Simulation summary

compound & space group & system & method & remark & result & measured \\
\hline
Co3Sb & Pm-3m & - & PBEsol & - & E$_{form}$ 0.0 eV per atom & - \\
Pb4 S1 Se1 Te2 & Imm2 & - & HSE06 & - & relative energy E$_{rel}$ (reference: P4/mmm ordering) -16.59 meV/atom & - \\
Sc3As2Te & P-3m1 & - & LDA+SOC & - & average DOS within approximately ±0.2 eV of the Fermi level 0.297 states/eV per atom & - \\
tetragonal PbFeCa$_{2}$O$_{6}$ & I4/m & - & LDA+SOC & not the ground state & average DOS within approximately ±0.2 eV of the Fermi level 0.546 states/eV per atom; largest on-site spin moment 1.835 μ_B; magnitude of the largest atomic orbital magnetic moment 0.072 μ_B & - \\
tetragonal In$_{3}$LiSb$_{2}$Te$_{2}$ & P-4m2 & - & PET-MAD-S 1.6 (machine-learned potential) & - & lowest zone-centre optic mode frequency (negative when imaginary) 37.85 cm⁻¹ & - \\
tetragonal Au$_{2}$Mo$_{3}$ & I4/mmm & - & r2SCAN & - & c$_{33}$ 295.4 GPa; c$_{44}$ 96.24 GPa; VRH Poisson's ratio 0.342 & - \\
Ta3Mn5Co3Zn & P3m1 & - & r2SCAN & doubtful & net magnetization 0.2 μB per atom & - \\
trigonal GaBP$_{2}$ & P3m1 & - & HSE06 & - & theoretical band gap E$_{g}$ 0.9 eV & - \\
tetragonal Na$_{2}$H$_{4}$InO$_{4}$Cl & P4/nmm & - & SCAN & - & theoretical minimum vertical band gap 4.049 eV & - \\
cubic BiFeBa$_{2}$O$_{6}$ & Fm-3m & - & MACE-MPA-0 (machine-learned potential) & not the ground state & G$_{VRH}$ 63.27 GPa; polycrystalline Young's modulus (Hill) 160.4 GPa; c$_{11}$ 186.1 GPa; c$_{12}$ 79.90 GPa; c$_{44}$ 71.11 GPa; VRH Poisson's ratio 0.268 & - \\
monoclinic W$_{3}$Se$_{4}$Te$_{2}$ & Cm & under 4.5 GPa pressure & vdW-DF2 & - & theoretical band gap E$_{g}$ 0.0 eV & - \\
hexagonal TlY$_{2}$CsTe$_{4}$ & P-6m2 & - & MS2 & doubtful: it includes the strain energy of another functional's geometry & E$_{form}$ -1.3 eV per atom & - \\
hexagonal TaNaO$_{2}$ & P6$_{3}$/mmc & - & PBEsol & - & c$_{13}$ 58.50 GPa; c$_{33}$ 260.5 GPa; c$_{44}$ 80.79 GPa; VRH Poisson's ratio 0.220; polycrystalline longitudinal sound velocity 5.926 km/s; speed of sound (shear waves, polycrystal) 3.549 km/s & - \\
monoclinic Mn$_{6}$Pt$_{2}$Fe & C2/m & at the lattice parameters of FePt$_{2}$Ni$_{6}$ & PBEsol & doubtful & net magnetization 0.4 μB per atom & - \\
rhombohedral VNb$_{2}$N$_{3}$ & R32 & - & r2SCAN & - & average DOS within approximately ±0.2 eV of the Fermi level 0.106 states/eV per atom & - \\
hexagonal Mn$_{2}$Ge & P6$_{3}$/mmc & - & PBEsol+SOC & - & net magnetization 1.4 μB per atom & - \\
Ge5SnS5Se & P3m1 & at 3 GPa & PBEsol & - & volume per atom 19 Å³/atom & - \\
rhombohedral Y$_{5}$N & R-3m & - & LDA & - & average DOS within approximately ±0.2 eV of the Fermi level 1.079 states/eV per atom & - \\
paraelectric thiourea (CH$_{4}$N$_{2}$S) & - & under 4 GPa pressure & HSE06+D3 & - & theoretical minimum vertical band gap 4.298 eV & - \\
trigonal silicon carbide & P3m1 & - & mBJ & - & theoretical band gap E$_{g}$ 2.7 eV & SiC (2H, P63mc): band gap 3.33 eV \\
NbV5 & P-3m1 & - & MACE-MPA-0 (machine-learned potential) & - & G$_{VRH}$ 22.96 GPa; polycrystalline Young's modulus (Hill) 65.96 GPa; c$_{11}$ 210.2 GPa; c$_{12}$ 168.7 GPa; c$_{13}$ 155.4 GPa; c$_{33}$ 189.8 GPa & - \\
rhombohedral Ag$_{6}$Au & R-3m & under 5 GPa pressure & PET-OMat-S (machine-learned potential) & - & volume per atom 17 Å³/atom & - \\
tetragonal GaLu$_{4}$Mg$_{3}$ & P4/mmm & - & LDA & - & theoretical band gap E$_{g}$ 0.0 eV & - \\
monoclinic C$_{6}$H$_{4}$N$_{2}$O$_{4}$ & P2$_{1}$/c & - & HISS & - & electron effective mass m* 2.46 m0 & - \\
cubic SnSr$_{6}$O$_{8}$ & Fm-3m & - & PBEsol & - & electron effective mass m* 0.38 m0 & - \\
Al3BNP3 & Cm & -2% biaxial strain in the (010) plane & revM06 & - & theoretical minimum vertical band gap 2.644 eV; median ħω of optical transitions 7.366 eV & - \\
K4TlInCl6 & C2/m & +1% biaxial strain in the (010) plane & PBEsol & - & theoretical band gap E$_{g}$ 3.3 eV & - \\
cubic TlWCl$_{6}$ & F-43m & - & HSE06 & - & theoretical band gap E$_{g}$ 0.0 eV & - \\
orthorhombic nitrogen & Immm & - & MACE-MPA-0+D3(BJ) (machine-learned potential) & - & volume per atom 23 Å³/atom & - \\
rhombohedral calcium nitride chloride & R-3m & - & PBEsol & - & volume per atom 19 Å³/atom & - \\
orthorhombic Ti$_{2}$Hf$_{4}$SiGe$_{3}$ & Amm2 & -1.2% uniaxial deformation along [100] & PBEsol & - & average DOS within approximately ±0.2 eV of the Fermi level 0.845 states/eV per atom; strain-induced change in total energy 1.257 meV/atom; σ (uniaxial, tension positive) -1.919 GPa & - \\
orthorhombic AgScSrSSe$_{2}$ & Cmcm & - & r2SCAN & - & volume per atom 23 Å³/atom & - \\